Within r2SCAN, BeMnF6 (P21/m) is found to have an average potential for lithium uptake down to 1.5 V of 3.16 V, a specific capacity Q for Li at potentials ≥ 1.5 V of 602 mAh/g and a volumetric change when discharged against lithium to a 1.5 V cut-off of 20 %.